DFT results

r2SCAN+U run on monoclinic LiFeAs2O7 in C2, no. 5 finished: spacing between the uppermost valence band and the next one of like spin = 0.02 eV
r2SCAN run on orthorhombic Sr3O2(AsO4) in Cmc21, no. 36 finished: spacing between the uppermost valence band and the next one of like spin = 0.07 eV
r2SCAN+rVV10 run on rhombohedral Tl3Pu3HfS8 in R-3m, no. 166 finished: spacing between the uppermost valence band and the next one of like spin = 0.00 eV
r2SCAN+U run on tetragonal CrZrF6 in I4/mmm, no. 139 finished: spacing between the uppermost valence band and the next one of like spin = 1.14 eV
r2SCAN run on monoclinic copper metaphosphate in C2/c, no. 15 finished: spacing between the uppermost valence band and the next one of like spin = 0.24 eV
r2SCAN run on SrRhRuO6 in P312 finished: spacing between the uppermost valence band and the next one of like spin = 0.12 eV
r2SCAN run on Sr3Mn2N4 in Pnna finished: spacing between the uppermost valence band and the next one of like spin = 0.11 eV
r2SCAN+rVV10 run on aubertite (CuAl(SO4)2Cl·14H2O) finished: spacing between the uppermost valence band and the next one of like spin = 0.75 eV, energy separation between the spin-up and spin-down valence-band maxima = 0.65 eV
r2SCAN+U run on triclinic Li2MnV(PO4)2F2 in P-1, no. 2 finished: spacing between the uppermost valence band and the next one of like spin = 0.28 eV
r2SCAN+U+rVV10 run on triclinic CsCd2MnBr8 in P-1, no. 2 finished: spacing between the uppermost valence band and the next one of like spin = 0.02 eV
r2SCAN+rVV10 run on triclinic C28H24CoN18 in P-1, no. 2 finished: spacing between the uppermost valence band and the next one of like spin = 0.01 eV, energy separation between the spin-up and spin-down valence-band maxima = 0.45 eV
r2SCAN+U run on triclinic VWO4 in P-1, no. 2 finished: spacing between the uppermost valence band and the next one of like spin = 0.12 eV